Calculated properties

Task: estimate the hybrid DFT (HSE06) result for monoclinic HgMg3S2Cl4 (space group C2/m, monoclinic).
Answer: heat of formation -1.58 eV atom⁻¹

Task: estimate the r²SCAN+rVV10 result for tetragonal Ti2HfO6 (space group I41/amd, tetragonal).
Answer: heat of formation -3.49 eV atom⁻¹

Q: What does DFT (r2SCAN) give for orthorhombic Ni4SrB (space group Pnma, orthorhombic)?
A: The V/N is 13.0 A^3/atom.

Task: estimate the DFT (r2SCAN) result for a (010) slab of orthorhombic Al2Zn2Cu6HfSi2 (space group Immm, orthorhombic) (remark: on the HfZn2Si2 side of (010), next to Hf and Zn).
Answer: final-state energy for NH3 dissociation onto adjacent sites (r2SCAN) -1.59 eV

Task: estimate the DFT (PBEsol) result for monoclinic Th6N5F (space group C2/m, monoclinic).
Answer: magnetization M 0.00 Bohr magnetons per atom

Task: estimate the DFT (r2SCAN) result for orthorhombic Au2TiHf2B4 (space group Immm, orthorhombic).
Answer: V/N 12.2 A^3/atom

Q: What does DFT (r2SCAN) give for rhombohedral Al3CuPd2Hf6 (space group R-3m, rhombohedral)?
A: The incompressibility is 136 GPa.

Task: estimate the DFT (r2SCAN) result for the (010) surface of MoTc2B (space group Cmcm).
Answer: surface energy per unit area 2.93 J m-2

Q: What does DFT (r2SCAN) give for rhombohedral Hf5Hg4N4 (space group R-3m, rhombohedral)?
A: The shear modulus G is 34 GPa and the Young's modulus (Y) is 93 GPa.

Task: estimate the r²SCAN+U result for ThV2O7 (space group Pmmn).
Answer: heat of formation -2.90 eV atom⁻¹

Q: What does r²SCAN0 give for triclinic NaSr4GdYAlB6O18 (space group P1, triclinic)?
A: The theoretical smallest valence-to-conduction band separation at the same k-point is 7.87 eV, the calculated density is 4.45 g cm⁻³ and the formation energy ΔE_cp relative to the most competing phases is 18 meV/atom.

Task: estimate the scattering in proportion to the density of states in r²SCAN with spin-orbit coupling result for hexagonal Ag2Rb13P5 (space group P63/mmc, hexagonal) (temperature: 300, doping: 20).
Answer: S (n-type, 10²⁰ cm⁻³, 300 K, τ ∝ 1/DOS) -16 μV K⁻¹ and Seebeck coefficient at 300 K and a hole concentration of 10²⁰ cm⁻³ (scattering rate proportional to the DOS) 197 μV K⁻¹

Q: What does r²SCANh give for Zn3Be8GaTe12 (space group P1)?
A: The theoretical band gap is 1.02 eV.

Task: estimate the DFT (r2SCAN) result for orthorhombic SnPt2Ca (space group Cmcm, orthorhombic).
Answer: heat of formation -0.81 eV atom⁻¹

Q: What does r²SCAN+rVV10 give for monoclinic SnSO4F2 (space group P21/c, monoclinic)?
A: The calculated density is 4.43 g cm⁻³, the formation energy ΔE_cp relative to the most competing phases is 23 meV/atom and the cohesive energy (E_coh) is 4.31 eV atom⁻¹.

Task: estimate the DFT (r2SCAN) result for cubic Al2PtNi (space group Fm-3m, cubic).
Answer: shear modulus G 54 GPa and Young's modulus (Y) 148 GPa

Q: What does r²SCAN+U give for orthorhombic MoCu2O4 (space group Cmc21, orthorhombic)?
A: The incompressibility is 83 GPa.

Q: What does r²SCAN+rVV10 give for orthorhombic CaFe4As2O24S4 (space group Fddd, orthorhombic)?
A: The V/N is 11.9 A^3/atom.

Q: What does r²SCANh give for Be8Ge8BiP15 (space group P1)?
A: The theoretical band gap is 1.33 eV.

Q: What does DFT (r2SCAN) give for cubic Al4Cu3CaO12 (space group Im-3, cubic)?
A: The heat of formation is -2.20 eV atom⁻¹.

Q: What does r²SCAN+rVV10 give for triclinic Ti(IO3)4 (titanium(IV) iodate) (space group P-1, triclinic)?
A: The V/N is 14.5 A^3/atom.

Task: estimate the DFT (r2SCAN) result for monoclinic Ir2Sc6O (space group P21/c, monoclinic).
Answer: calculated density 6.65 g cm⁻³, formation energy ΔE_cp relative to the most competing phases 35 meV/atom, cohesive energy (E_coh) 5.88 eV atom⁻¹ and DOS at the Fermi level 0.72 per eV per atom

Q: What does hybrid DFT (HSE06) give for monoclinic AlHg2LiO4 (space group P2/c, monoclinic)?
A: The theoretical band gap is 3.19 eV.

Q: What does the study of adsorption in HSE06 (starting from r²SCAN's structures) give for a (100) slab of monoclinic FeGaO3 (gallium ferrite) (space group C2/m, monoclinic) (slab: large)?
A: The adsorption energy E_ads of NH3 calculated with the HSE06 hybrid functional is -0.64 eV.